LAK on r²SCAN geometries run on amorphous InGaZnO_x (In/Ga/Zn molar ratio 1/1/2), O atom (bonded to 2 Ga and 1 Zn; 2.70 Å from the defect) at an O vacancy holding one H (charge -1; as H on metal; the missing O was bonded to 2 Ga and 1 Zn; nearest metals Ga at 1.5 Å, Ga at 1.7 Å, Zn at 2.1 Å, Zn at 3.2 Å and Zn at 3.4 Å) (remark: such values missed their lab check; a learned potential made the glass; metals trap two of the electrons, and in HSE06 such forms are almost never as stable as charge +1) finished: C_Q(¹⁷O) = 4.76 MHz
r²SCAN+rVV10//rev-vdW-DF2 run on reaction RuCp2(g) + [AlH(CH3)2]3(g) → RuAl(s) + 2 Al(CH3)3(g) + 2 CpH(g) + 1/2 H2(g) (remark: this method missed its lab check, putting depositions too far uphill) finished: reaction energy without zero-point or thermal corrections = 0.18 eV
ωB97M-V/SMD//B3LYP-D4 with no outer waters run on aqueous conversion of [Cd(C2H5O7P2)(H2O)4]⁻ (octahedral, singlet, ligand bound by 2 phosphoryl O, protonated at alcohol O and phosphoryl O) to [Cd(C2H5O7P2)(H2O)3]⁻ (trigonal bipyramidal, singlet, ligand bound by 2 phosphoryl O, protonated at alcohol O and phosphoryl O), balanced by liquid water; ligand, in any protonation state: 1-hydroxyethane-1,1-diphosphonate (remark: not checked against measurements) finished: standard free energy change ΔG° at 25 °C = 11.8 kJ mol⁻¹
HSE06 on r²SCAN+rVV10 geometries run on 6-layer WSe2 in AbA BcB CaC BcB CaC BcB stacking, stacking written from the bottom layer up, anion sites capitalized (remark: not checked against measurements) finished: computed band-gap energy = 1.61 eV
DFT (r2SCAN) run on amorphous In-Ga-Zn oxide (In:Ga:Zn = 1:4:1), O atom (bonded to 1 In and 2 Ga; 3.07 Å from the defect) at interstitial H (charge -1; as a hydroxyl; nearest metals Zn at 2.4 Å, Ga at 2.5 Å, In at 2.6 Å, Zn at 2.7 Å and Zn at 2.7 Å) (remark: not checked against measurements; a learned potential made the glass; it may ionize in a larger cell; metals trap two of the electrons, and in HSE06 such forms are almost never as stable as charge +1; without the cell's charged background, about 0.2 eV higher per unit of positive charge; with the core hole its sign may differ) finished: initial-state contribution to the O 1s binding energy shift from the average over O atoms in the defect-free film = 0.26 eV, O 1s BE shift (initial state only, same atom, defective minus pristine) = 0.11 eV
DD-PBE0 on HSE06 geometries run on m-zirconium dioxide, F_O–Sc_Zr center, charge +1, spin 1/2, on the O site with 3 Zr at a mean 2.09 Å, about C1 symmetry, nucleus: O with 3 Zr at 2.05 to 2.17 Å, 2.74 Å from the atom with the most spin finished: ¹⁷O A_iso = -5.95 MHz, anisotropic ¹⁷O hyperfine coupling constant b (A∥ = a + 2b) = -7.90 MHz, nuclear quadrupole coupling constant of ¹⁷O = 0.78 MHz, ∫(ρ↑ − ρ↓) dV over the atom's Voronoi cell = 0.045 electrons
r²SCAN+rVV10 run on cubic (B1) AlN with 18.8% Mg on the cation sublattice and 6.25% compensating vacancies on the N sublattice, relaxed lattice parameters and positions (zero stress), one Al39Mg9N45 SQS, no configurational averaging finished: effective coordination number around Al = 5.4, mean bond length at Al sites = 2.008 Å, effective coordination number around Mg = 5.5, mean bond length at Mg sites = 2.114 Å, effective coordination number around N = 5.6, mean bond length at N sites = 2.021 Å
PBEsol ΔSCF on r²SCAN+rVV10 geometries run on hydroxylated monoclinic HfO2(001) surface (7.6 bridging OH/nm²), surface Hf atom (bonded to 6 O, and to Cl of the adsorbate; 1.1 Å below the adsorbate-free surface's top heavy atom) beside intact adsorbed BCl3, adsorbate coverage of 0.95 per nm² (remark: its lab check passed, but had no case like this; its calibration, in a metal, may not carry over; less sure for a transition metal in a compound) finished: Hf 4f7/2 core ionization energy (relative to the vacuum level of the surface with no adsorbate, calibrated using one experimental peak) = 21.41 eV
r²SCAN+rVV10 run on a Si dangling bond (backed by two Si and one O) near the interface of Al2O3 on Si(001), 0.6 Å into the Si from interface 2, the lower (001) face of Si against Al2O3, total charge 0, reaction: Si• + HCl → Si-Cl + H (remark: one path at one site in one model; the released atom ends up bonded, not free; an end point may not be fully relaxed; the climb out of an intermediate well exceeds this barrier; more than one step, with one saddle converged; the path dips below its start; not checked against measurements) finished: forward energy barrier = 0.17 eV
ωB97M-V//ωB97X-D3(BJ) run on the gas-phase dissociative ionization e⁻ + Sb(NEtMe)2(OH) → Sb(NEtMe)2 + OH⁺ + 2 e⁻ (remark: not checked against measurements) finished: thermochemical reaction threshold ΔE(0 K) = 16.63 eV
rev-vdW-DF2//r²SCAN+rVV10 run on GaF3(01-12) with a single GaF3 unit added, reaction Ga(C2H5)2* + F* + Zn(C2H5)2(g) → Ga(C2H5)3* + ZnF(C2H5)(g) at the added Ga atom (originally bonded to 6 F), 2.01 nm² surface cell (remark: not checked against measurements; a state may be metastable) finished: energy change on ligand uptake = 0.39 eV
HSE06-D3(BJ) on r²SCAN+rVV10 geometries run on parallel bilayer of CdI2-type PbCl2 midway between AbC AbC and AbC BcA stacking, stacking written from the bottom layer up, anion sites capitalized (remark: not checked against measurements; sensitive to the layer spacing, which this method didn't relax) finished: stacking energy relative to AbC AbC = 21.69 meV per unit cell
collision-limit rate theory on ωB97M-V//ωB97X-D3(BJ) run on gas-phase ligand exchange Zn(C2H5)2 + Al(N(CH3)2)3 → Zn(N(CH3)2)(C2H5) + Al(N(CH3)2)2(C2H5) (remark: not checked against measurements; no saddle was found, and the real rate may be far lower; the pair may be trapped as a complex) finished: log10 of an upper bound on the high-pressure-limit rate coefficient in cm³ molecule⁻¹ s⁻¹ at 100 °C = -15.2, log10 of an upper bound on the high-pressure-limit rate coefficient in cm³ molecule⁻¹ s⁻¹ at 200 °C = -13.7, log10 of an upper bound on the high-pressure-limit rate coefficient in cm³ molecule⁻¹ s⁻¹ at 300 °C = -12.7, log10 of an upper bound on the high-pressure-limit rate coefficient in cm³ molecule⁻¹ s⁻¹ at 400 °C = -12.0
DFT (r2SCAN) run on Si(111):H (1 H per top Si) after H → Br exchange at 2.6 sites/nm², recoil ejection of SiBr from the surface, recoil group: whole SiBr, direction: outward normal, Si-Si bonds to surface: 3, depth of group's Si below highest atom: 2.25 Å, cell: 1.15 nm², temperature: 0 K (remark: this method missed its lab check on differences between elements' cohesive energies) finished: energy cost of removing a neutral SiBr group with both fragment and surface held rigid = 6.30 eV
ωB97M-V//ωB97X-D3(BJ) run on gas-phase formation of Ta(CH3O)2Br3 and HBr from Ta(CH3O)Br4 and CH3OH by protonolysis (remark: this method missed its lab check on transition metals' reaction enthalpies) finished: enthalpy change of the reaction at 298 K = -37.1 kJ mol⁻¹, Gibbs free energy change for the reaction at 100 °C and 1 bar = -27.3 kJ mol⁻¹, Gibbs free energy change for the reaction at 200 °C and 1 bar = -24.6 kJ mol⁻¹, Gibbs free energy change for the reaction at 300 °C and 1 bar = -22.0 kJ mol⁻¹, Gibbs free energy change for the reaction at 400 °C and 1 bar = -19.5 kJ mol⁻¹
DFT-PBEsol run on a 4-atom Mn cluster on Ag(111), lowest form found, unreacted with the surface (remark: the same calculation in r2SCAN+rVV10 missed its lab check) finished: energy gain per atom on clustering of isolated adatoms (positive if clustering is favourable) = 0.48 eV, binding energy of one atom to the rest of the adsorbed cluster, relative to an isolated adatom (positive if bound) = 0.80 eV, per-atom atomization energy of the supported cluster, to free atoms and the bare surface = 2.79 eV, fragmentation energy into adsorbed clusters of 2 and 2 atoms = 1.48 eV